First-principles data

freestanding HfO2 membrane with (111) faces and 6 cation layers, derived from the polar oIII polymorph (Pca2_1), polar along c, both faces bare by r2SCAN+rVV10 (remark: not checked against measurements) → mean bond distance from O to its 2 nearest-neighbor cations at the surface the polarization points away from 1.98 Å, average Bader charge of O bonded to 2 cations at the negative polar face -1.25 e, mean bond distance from O to its 3 nearest-neighbor cations at the surface the polarization points away from 2.13 Å, average Bader charge of O bonded to 3 cations at the negative polar face -1.33 e, mean bond distance from O to its 4 nearest-neighbor cations at the surface the polarization points away from 2.19 Å, average Bader charge of O bonded to 4 cations at the negative polar face -1.33 e